Simulation summary

We ran r2SCAN+rVV10 on isolated HF molecule on an unsupported h-BN monolayer containing a 13-atom pore (three rings around one B) with one H on each of the 9 rim atoms (remark: r2SCAN+rVV10 missed its lab check on the few such cases measured; only a gas that has settled in a well meets a barrier) and found that its transition-state energy E_TS for crossing the membrane, relative to the free gas is -0.18 eV. We ran r2SCAN+rVV10 on a lone O2 molecule on free-standing monolayer 1H-MoS2 with a hole of one ring made by removing three Mo and three S columns (remark: r2SCAN+rVV10 missed its lab check on the few such cases measured; the empty sheet may be in a higher spin state; one such state, which may not be the lowest) and found that its ΔE_diss for dissociative adsorption, negative if exothermic from the free gas is -6.93 eV. When a single Ne atom interacting with a perfect free-standing monolayer of 1H-MoTe2 is calculated with r2SCAN+rVV10 (remark: r2SCAN+rVV10 missed its lab check on the few such cases measured), the transition-state energy E_TS for crossing the membrane, relative to the free gas is 5.48 eV, the adsorption energy E_ads in the physisorbed state (negative when bound) is -0.049 eV, the energy at the in-pore minimum relative to the free gas is 4.97 eV, the activation barrier E_a for the physisorbed species to penetrate the sheet is 5.53 eV and the barrier from the energy minimum inside the pore to the highest point along the translocation pathway is 0.51 eV. When one Ar atom on free-standing monolayer 1H-MoS2 with a vacancy of one Mo and three of its S neighbours (cut from the upper face) is calculated with RPBE-D3(0) on r2SCAN+rVV10 geometries (remark: r2SCAN+rVV10 missed its lab check on the few such cases measured; the defect has reconstructed, with an atom moved to another site; partly strain, at r2SCAN+rVV10's lattice constant), the transition-state energy E_TS for crossing the membrane, relative to the free gas is 4.33 eV, the translocation barrier from the upper-side physisorption well is 4.43 eV and the barrier from the energy minimum inside the pore to the highest point along the translocation pathway is 4.45 eV.